formula	space group	system	method	remark	result
alumina	R-3c	corundum-type, [2-1-13] tensile loading, remaining stresses kept at zero	DFT-r2SCAN	-	true axial stress σ<sub>t</sub> under 10.6% tensile strain 26.6 GPa; true axial stress σ<sub>t</sub> under 11.2% tensile strain 25.9 GPa; true axial stress σ<sub>t</sub> under 12.5% tensile strain 23.2 GPa
amorphous In-Ga-Zn oxide (In:Ga:Zn = 4:1:1)	-	O atom (neighbours Ga at 1.90 Å (which has 5 O), In at 2.01 Å (5 O), In at 2.07 Å (6 O)), defect-free, quenched sample 3, 1 eV broadening, energy scale calibrated to ZnO's measured peak	r²SCAN with half a core hole	not checked against measurements; a learned potential made the glass	oxygen K-edge photoabsorption cross section at peak 1 of 3 1.14 Mb; oxygen K-edge photoabsorption cross section at peak 2 of 3 0.89 Mb; O K-edge NEXAFS cross section at the 3rd of 3 maxima 0.49 Mb
AlN(0001), with NH2 on three in four of the top Al atoms and NH3 on the rest	-	reaction N-H* + MoO2Br2 → N-MoO2Br* + HBr, 1.00 nm² cell	rev-vdW-DF2//r²SCAN+rVV10	not checked against measurements; the adsorbed by-product has given its proton to another atom; the polar slab has an unscreened field	reaction energy from the separated reactants to the adsorbed products -0.25 eV; ΔE<sub>des</sub> (gaseous product) 0.60 eV
clean (2 × 1) Si(001) surface	-	gain peak (mostly the Si-H stretch of SiH bonded to three Si) in the infrared difference spectrum (after less before, reacting groups only, field normal to the surface, 20 cm-1 line width) of the step SiH3CH3(g) → SiH2CH3* + H* (at neighbouring atoms of two dimers in one row (bare Si and bare Ge)), A<sub>cell</sub> = 2.4 nm²	r²SCAN+rVV10	the product may have lower forms	ω<sub>harm</sub> 2144 cm-1
wurtzite GaN with Mg on 12.5% of the cation sites and Zr on 12.5% of the cation sites	-	stress-free, one quasi-random Ga36Mg6Zr6N48 cell, single domain	r²SCAN+rVV10	not checked against measurements	stiffness coefficient C11 301 GPa; stiffness coefficient C12 136 GPa; stiffness coefficient C13 112 GPa; stiffness coefficient C33 266 GPa; stiffness coefficient C44 81 GPa
cubic Y2O3	Ia-3	interstitial Cu	G0W0 from r²SCAN + r²SCAN relaxation energies	a lower state may be missing; the guest may have taken a host atom's site; less sure for a partly filled d or f shell; the carriers may be the host's own; the host's gap may be too narrow; not converged with the cell's size; not checked against measurements	(+/-) CTL above the VBM 4.89 eV
Al-doped tetragonal PbTiO<sub>3</sub> (Al on the Ti site at a head-to-tail 90° (101) domain wall)	-	charge state -1, defect at fractional coordinates (0.5, 0.5, 0.5) of the nonpolar parent cell, one defect per 89 Å² of domain wall	PBEsol on r²SCAN+rVV10 geometries	not checked against measurements; the periodic cell distorts the wall's potential step; uncorrected for its images' field, which can attract the wall	defect-to-DW binding energy (positive means attraction) 0.103 eV; abs(E<sub>domain</sub> 1 − E<sub>domain</sub> 2) of the defect 0.002 eV
an isolated pair of neutral F and Sr atoms	-	lowest electronic state found, relative to the separate atoms	scalar-relativistic LDA	not checked against measurements	interatomic potential energy U(r) at r = 0.15 Å 11253.7 eV; interatomic potential energy U(r) at r = 0.2 Å 6595.3 eV; interatomic potential energy U(r) at r = 0.25 Å 4181.8 eV; interatomic potential energy U(r) at r = 0.3 Å 2747.2 eV; interatomic potential energy U(r) at r = 0.35 Å 1869.0 eV; interatomic potential energy U(r) at r = 0.4 Å 1315.6 eV
a-HfO<sub>2</sub> (6.7 OH/nm²)	-	full inhibitor layer of CF3COOH (bound by CF3COOH + OH* → C2O2F3* + H2O), inhibitor coverage 4.2 nm⁻² (molecules), 1.19 nm² cell	r²SCAN+rVV10	this method missed its lab check on layers' densities and losses; one patch of a glass that a learned potential made	average ΔE of reaction per molecule -0.69 eV; ΔE<sub>rxn</sub> for re-adsorbing the most weakly bound molecule -0.21 eV
low-density a-InGaZnO<sub>4</sub> (ρ = 5.24 g/cm³)	-	O atom (bonded to 1 In, 1 Ga and 1 Zn; 3.55 Å from the defect) at interstitial H (charge -1; as a hydroxyl; nearest metals Ga at 2.5 Å, In at 2.6 Å, Zn at 2.8 Å, In at 3.0 Å and In at 3.1 Å)	LAK on r²SCAN geometries	such values missed their lab check; a learned potential made the glass; metals trap two of the electrons, and in HSE06 such forms are almost never as stable as charge +1	¹⁷O quadrupole coupling constant (C_Q) 5.44 MHz
gas-phase ion-pair formation e⁻ + AlMe(OSiMe3) → Al(OSiMe3)⁺ + CH3⁻ + e⁻	-	-	CCSD(T)//ωB97X-D3(BJ)	not checked against measurements	0 K thermochemical threshold energy 9.88 eV
Ga-doped rutile TiO<sub>2</sub> with 2 Ga replacing Ti and 1 O vacancy per 8 formula units	-	(110) film strained to lattice-match SnO<sub>2</sub>, minimum-energy configuration among those sampled, P1 space group	DD-PBE0 on r²SCAN+rVV10 geometries	not checked against measurements; for one orientation of the dopants	computed energy gap 3.86 eV
CH<sub>4</sub>/α-cristobalite SiO<sub>2</sub>(101), single-silanol density 4.9 nm⁻²	-	molecularly adsorbed at 0.61 per nm²	RPBE-D3//r²SCAN+rVV10	the same calculation in r2SCAN+rVV10 missed its lab check	adsorption energy, negative when adsorption is favourable -0.15 eV
Ge	Fd-3m	interstitial Cu at the 90° Shockley partial, Burgers vector 1/6⟨112⟩, line along ⟨110⟩, glide plane (111), core structure: glide set, with the double-period reconstruction, one defect per 16.1 Å of line	HSE06 on r²SCAN geometries	not checked against measurements; an electronic state is unsure	lowest-formation-energy charge state in the dislocation core, E<sub>F</sub> at midgap -1 e; most stable charge state in the bulk with the Fermi level at mid-gap 1 e; Fermi level above the bulk VBM at which the defect at the core changes between charge states +1 and -1 0.38 eV
interstitial O in amorphous In-Ga oxide (In:Ga = 1:5)	-	at a site where it rests at charge 0 as a peroxide ion, with O bonded to Ga at 1.93 Å, Ga at 2.01 Å, and O bonded to Ga at 1.94 Å, Ga at 2.18 Å	DFT-r2SCAN	a learned potential made the glass; not checked against measurements, and a related check on crystals missed; a single hole may be bound too weakly; one site in one model	(0/-) CTL below the CBM 0.89 eV; (-/2-) CTL below the CBM 1.61 eV; (0/-) CTL above the VBM 1.17 eV; (-/2-) CTL above the VBM 0.46 eV
double-layer α-In<sub>2</sub>Se<sub>3</sub> with an AcBbA lower layer (4-fold side up) and a BcCaB upper layer (4-fold side down)	-	at 2 GPa vertical pressure, sites listed from the bottom up, capitals for anions	r²SCAN+rVV10	not checked against measurements; a layer's own planes slip at some shifts, so it may keep its form only by symmetry	valence band maximum at 0.30 of the way from Γ to M relative to the upper vacuum level -6.745 eV; VBM weight on layer 1 from the bottom 17 %; VBM weight on layer 2 from the bottom 83 %; CBM energy at the Γ point referenced to the top-surface vacuum level -5.805 eV; fraction of the CBM probability density in layer 1 from the bottom 47 %; fraction of the CBM probability density in layer 2 from the bottom 53 %
wurtzite AlN with Sr on 4.17% of the cation sites and Ti on 4.17% of the cation sites	-	stress-free, one quasi-random Al44Sr2Ti2N48 cell, single domain	DFT-r2SCAN	not checked against measurements	piezoelectric stress constant e33 1.58 C/m2; piezoelectric stress constant e31 -0.51 C/m2; piezoelectric stress constant e15 -0.32 C/m2; clamped-film piezoelectric coefficient e<sub>31</sub>,f -1.03 C/m2
amorphous In-Ga-O with In:Ga = 3:1	-	In atom (neighbours O at 2.07, 2.14, 2.23, 2.25 and 2.30 Å; H at 1.77 Å; nearest metal In at 3.00 Å; 1.77 Å from the defect) at interstitial H (charge -1; as H on metal; nearest metals In at 1.8 Å, In at 2.2 Å, In at 2.5 Å, In at 3.0 Å and In at 3.1 Å)	DFT-r2SCAN	such values missed their lab check, which had only other elements; a learned potential made the glass; usually not the lowest form at this charge	QCC C_Q for In-115 -329 MHz; quadrupolar asymmetry 0.50
isolated Ar⁰–Mo⁰ atom pair	-	most stable electronic state found within the spin-unrestricted approach	scalar-relativistic r²SCAN	-	⟨S²⟩ at 0.6 Å 0.00; ⟨S²⟩ at 0.7 Å 0.00; ⟨S²⟩ at 0.8 Å 2.01; ⟨S²⟩ at 0.9 Å 2.01; ⟨S²⟩ at 1 Å 2.01; ⟨S²⟩ at 1.1 Å 6.00
bare (110) face of molybdenum	-	reaction Mo(CO)6 → Mo(CO)5* + CO* at a full inhibitor layer of 1-octanethiol (bound by OctSH → C8H17S* + ½ H2; 5.9 per nm²), less one molecule per cell,, 1.54 nm² supercell, gas pressure 10 Pa	transition-state theory on rev-vdW-DF2//r²SCAN+rVV10	not checked against measurements; from a constrained structure, not a true saddle; the reference layer relaxed to a lower form; the top may be a constrained point on the way into the layer; with estimated vibrations	log k (base 10, k in s⁻¹) for the surface reaction from the adsorbed state at 250 °C -28.7
Sn-doped monoclinic Hf<sub>0.5</sub>Zr<sub>0.5</sub>O<sub>2</sub> (P21/c) with 12.5% of cation sites substituted	-	fully relaxed, single Hf<sub>14</sub>Zr<sub>14</sub>Sn<sub>4</sub>O<sub>64</sub> SQS	DFT (LDA)	not checked against measurements	E − E_Pca2_1 -32.8 meV per formula unit
CH<sub>3</sub>CH<sub>2</sub>CH<sub>3</sub>(ads) → CH<sub>3</sub>CH<sub>2</sub>CH<sub>2</sub>(ads) + H(ads) on Al-terminated γ-TiAl(110)	-	-	harmonic transition-state theory on rev-vdW-DF2	this method missed its lab check on barriers; a lower minimum than the products' lies just after the saddle	log10 of the reverse rate constant in s⁻¹ at 300 °C, per site at unit coverages 1.9
reaction [MoO<sub>4</sub>]²⁻ + H<sub>2</sub>O<sub>2</sub> ⇌ [MoO<sub>3</sub>(O<sub>2</sub>)]²⁻ + H<sub>2</sub>O in aqueous solution	-	ligand, in any protonation state: peroxide	LC-ωPBE-D3(BJ)/SMD//B3LYP-D4 with no outer waters	not checked against measurements, and ωB97M-V/SMD's mean absolute error on binding constants is 8.1 log units	logarithm of the equilibrium constant (log_10 K) at 25 °C 1.8
Si<sub>0.5</sub>Ge<sub>0.5</sub>(100) (2×1) reconstruction with one H on each atom of the dimers	-	etch step (*Ge)2(*SiH)GeH + HF(g) + HF(g) → (*Ge)2(*SiH)GeF + HF(g) + H2(g) (HF replacing H, with a second HF as the proton's relay), A = 1.22 nm² per surface cell	r²SCAN+rVV10	one random arrangement of the alloy	zero-point vibrational energy correction to the barrier from the adsorbed state -0.11 eV; zero-point energy correction to the transition-state energy, relative to the separated reactants 0.02 eV; ZPE correction to the co-adsorption energy of the two molecules in the pre-reaction state 0.12 eV; ZPE(separated products) − ZPE(separated reactants) -0.12 eV
non-crystalline In–Ga–Zn oxide with [In]:[Ga]:[Zn] = 2:1:3	-	O atom (bonded to 1 In, 1 Ga and 1 Zn at 1.83 to 2.05 Å), pristine, quenched model 2	LAK on r²SCAN geometries	such values missed their lab check; a learned potential made the glass; the sign means little, as η is near 1	¹⁷O quadrupole coupling constant (C_Q) 4.07 MHz
boron nitride	F-43m	Mg interstitial (Mg<sub>i</sub>), at the global minimum of its migration energy profile	DFT-r2SCAN	not checked against measurements	relaxation volume in charge state +2 with the Fermi level at the valence band maximum 14.1 Å³; relaxation volume at charge +2, Fermi level at the bottom of the conduction band 15.1 Å³
elementary step CH<sub>3</sub>CNHCH<sub>2</sub>* + * → CH<sub>3</sub>CNHCH* + H* on Rh(111)	-	-	r²SCAN+rVV10//rev-vdW-DF2	the same calculation in rev-vdW-DF2 missed its lab check; the slab's lower magnetic state isn't used	E<sub>TS</sub> − E<sub>IS</sub>, with the adsorbed reactant as initial state 0.43 eV
gaseous BMe2Br⁻	-	doublet, anion of: bromodimethylborane	ωB97X-D3(BJ)	the ion is at best metastable	distance from central B to ligand C 1.600 Å; B–Br separation 2.099 Å; angle Br-B-C 110 deg; angle subtended at B by two C atoms 119 deg
gas-phase reaction AlBr3(NH3) → AlBr3 + NH3	-	-	ωB97M-V//PBE0-D3(BJ)	this method missed its lab check	enthalpy of bond dissociation at 298 K 150.5 kJ mol⁻¹; Δ<sub>r</sub>G (298 K, 1 bar) 109 kJ mol⁻¹; Δ<sub>r</sub>G (500 K, 1 bar) 80 kJ mol⁻¹; Δ<sub>r</sub>G (700 K, 1 bar) 51 kJ mol⁻¹
wz-AlN:Mg,Ti with 16.7% Mg and 16.7% Ti as percentages of all cation sites	-	(0001) film, 0% biaxial strain, one Al<sub>32</sub>Mg<sub>8</sub>Ti<sub>8</sub>N<sub>48</sub> SQS, single-domain	DFT-PBEsol	not checked against measurements	stiffness coefficient C11 309 GPa; stiffness coefficient C12 136 GPa; stiffness coefficient C13 119 GPa; stiffness coefficient C33 235 GPa; stiffness coefficient C44 93 GPa
gas-phase reaction AlCl3 → AlCl2 + Cl	-	-	a collision-limit estimate on r²SCAN-D4//PBE0-D3(BJ)	not checked against measurements	upper-bound log10 k(p→∞) at 200 °C, with k in s⁻¹ -34.9; upper-bound log10 k(p→∞) at 300 °C, with k in s⁻¹ -25.8; upper-bound log10 k(p→∞) at 400 °C, with k in s⁻¹ -19.5
the aqueous cleavage of the Si-N bond of Si(OH)3-N(SiH3)2 (a cluster model of silicon nitride) by OH⁻ with N(CH3)4⁺	-	3 further explicit waters, etchant at 1 mol/L, its parts already together, associative path	ωB97M-V/SMD//B3LYP-D4	this method missed its lab check; ωB97M-V's Si-N barriers are far below those from measured etch rates	free energy of activation ΔG<sub>act</sub> (25 °C, max. rise from reactants or any prior minimum) 61.7 kJ mol⁻¹; log10 of the Eyring rate constant per bond (s⁻¹) at 25 °C and 1 M preassociated etchant 2.0